Simulation summary

Within DFT (PBE), trigonal Ni3RuSi2 in #164 is found to have a ΔE_f of -0.49 eV atom⁻¹. Within DFT (PBEsol), rhombohedral CrGeO3 in #148 (remark: doubtful: it relaxed to a cell whose proportions differ from the given one's by over 8%) is found to have a ΔE_f of -1.65 eV atom⁻¹. quartz-type BeF2 in #152 (+2.25% [11-20]/[0001] shear strain) was studied in GW (G₀W₀@PBEsol), where its calculated E_gap equals 12.79 eV. MnPtNi6 in Fm-3m (+1.5% uniaxial strain along [001]) was studied in DFT (PBEsol), where its calculated E_gap equals 0.00 eV. Cs2CuAlCl6 in Fm-3m was studied in rev-vdW-DF2, where its volume per atom equals 24.9 Å³/atom. Within PET-OMAD-S (machine-learned potential), TiAl3C3 in P63/mmc is found to have a stiffness matrix element C44 of 142.5 GPa, a Poisson's ratio (Hill) of 0.212, a longitudinal sound speed in the polycrystalline material of 9.730 km s⁻¹, an aggregate shear-wave velocity V_S of 5.882 km s⁻¹ and an elastic-constant Debye temperature T_D of 873.7 K. Within revTPSS, a sheet of MoWS2Se2 (biaxial strain ε_∥ = +1.5%) is found to have an IP of 5.57 eV. Within MACE-MPA-0 (machine-learned potential), tetragonal TaTi2LaO8 in #119 is found to have a lowest optical-branch frequency at the BZ center (negative for an imaginary mode) of 92.37 cm-1. vaterite CaCO3 (Ama2 model) (+2% (001) biaxial strain) was studied in HSE06@PBE, where its calculated smallest valence-to-conduction band gap at the same k-point equals 7.069 eV. tetragonal TaTi2KO6 in #99 (under 15 GPa) was studied in DFT (PBE) (remark: not the ground state), where its magnetization M equals 0.15 μB per atom. monoclinic MoW2Ta in #12 (C2/m ordering, 44% unlike pairs) was studied in DFT (PBEsol), where its N(E) within ~0.4 eV of E_F equals 0.438 states/eV per atom. monoclinic HfSnSiO6 in #3 (+3% uniaxial strain parallel to [010]) was studied in PET-OMAD-S (machine-learned potential), where its strain energy per atom equals 2.224 meV/atom and its tension-positive uniaxial stress equals 1.237 GPa.